First-principles data

Compound & Space group & experiment & Method & Remark & ΔEf [eV atom⁻¹] \\
\hline
Zr3SnH & Pm-3m, #221 & - & PBEsol & - & -0.5 \\
Zr2Hf3TiO2 & Imm2 & - & PBEsol & - & -1.4 \\
RbSr2TlI6 & R3 & - & optB88-vdW & - & -1.8 \\
AgCo2Al3 & P4/mmm, #123 & - & r2SCAN & - & -0.4 \\
BeCdHg2Te4 & P-42m & - & revTPSS & - & -0.2 \\
In2Ga3Sb3As2 & R3m, #160 & - & r2SCAN & - & -0.3 \\
alpha-SnSe & Pnma, #62 & formation enthalpy = -21.5 kcal/mol (298 K) & PET-OMAD-S (machine-learned potential) & doubtful: it includes the strain energy of another functional's geometry & -0.4 \\
Zn2CoSn & P63/mmc, #194 & - & PBEsol & - & 0.0 \\